Simulation summary

r2SCAN meta-GGA gives Pb<sub>2</sub>HgZn<sub>3</sub>O<sub>6</sub> (P3m1, trigonal) (remark: without LO-TO splitting) a top zone-centre optical mode of 546 cm-1.
r2SCAN meta-GGA gives RuAsP (Pmn21) (+3% biaxial strain in the (001) plane) a mean atomic volume of 16.5 Å3/atom.